Simulation summary

Calculations on LaRh2Si2N (I4/mmm) with PBEsol+DMFT yield a largest screened d-shell local moment in the paramagnetic phase of 0.046 μB and a max. d-shell μ_inst of 1.157 μB.

With BLYP, we obtain for the (100) surface of Au2Pd8Te (No. 12) (film thickness 6.9 Å) (remark: doubtful: it includes the strain energy of another functional's geometry) a γ_surf of 1.0 J/m2.

Calculations on Ba3P2S8 (No. 164) with HSE06 yield an E_onset (α = 10 μm⁻¹) of 4.429 eV, a 589 nm reflectivity of 15.25 %, a 589 nm refractive index of 2.282, an extinction coefficient k at 589 nm of 0.000, a 193 nm refractive index of 2.792 and an extinction coefficient k at 193 nm of 1.075.

Calculations on CN2Ti2V (No. 139) with BLYP yield a N(E) within ~0.4 eV of E_F of 0.447 states/eV per atom.